Simulation summary

## a-InGaZnO4 at a low density of 4.75 g/cm³, Ga atom (neighbours O at 1.81, 1.83 and 1.94 Å; H at 1.58 Å; nearest metal Zn at 3.06 Å; 1.58 Å from the defect) at an O vacancy holding one H (charge -1; as H on metal; the missing O was bonded to 1 In, 1 Ga and 1 Zn; nearest metals Zn at 1.6 Å, Ga at 2.0 Å, In at 2.5 Å, Ga at 3.2 Å and Zn at 3.7 Å)
LAK ΔSCF on r2SCAN geometries results
remark: not checked against measurements; a learned potential made the glass; metals trap two of the electrons, and in HSE06 such forms are almost never as stable as charge +1; without the cell's charged background, about 0.2 eV higher per unit of positive charge
XPS chemical shift ΔEb of the Ga 2p level relative to its mean in the defect-free film: -0.02 eV

## amorphous SiO2 with an OH coverage of 4.1 nm⁻², etch step (*O)2SiF(OH) + HF(g) + HF(g) → (*O)2SiF2 + HF(g) + H2O(g) (HF replacing OH, with a second HF as the proton's relay), 1.45 nm² cell, Si site starting with one 1.59 Å bond to F and 1.59, 1.61 and 1.63 Å bonds to O
transition-state theory on HSE06-D3(BJ)//r2SCAN+rVV10 results
remark: r2SCAN+rVV10 missed its lab check on barriers; one patch of a glass that a learned potential made; one site of one small amorphous model; the products lie above the transition state; the reference surface relaxed to a lower form; the surface is metastable, as it has a lower form
log10 k (k in s⁻¹) at 25 °C, starting from the adsorbed state: 1.2
log10 k (k in s⁻¹) at 250 °C, starting from the adsorbed state: 5.7
log10 k (k in s⁻¹) at 600 °C, starting from the adsorbed state: 8.0

## gas-phase dissociative ionization e⁻ + SeHMe → SeH + CH3⁺ + 2 e⁻
CCSD(T)//ωB97X-D3(BJ) results
remark: not checked against measurements
minimum energy thermochemically required for the reaction at 0 K: 12.43 eV

## the reaction WOCl4* → WCl4* + O* on W(110)
harmonic transition-state theory on optB88-vdW//rev-vdW-DF2 results
remark: the same calculation in rev-vdW-DF2 missed its lab check on barriers; it probably has a faster way to split
log10 of the forward rate constant in s⁻¹ at 200 °C: 11.3
log10 of the forward rate constant in s⁻¹ at 300 °C: 11.6
log10 of the forward rate constant in s⁻¹ at 400 °C: 11.7
common logarithm of the rate constant of the back reaction in s⁻¹ per site, at 300 °C and unit coverages: 2.4
log10 of the reaction probability per gas-surface collision at 300 °C: 0.0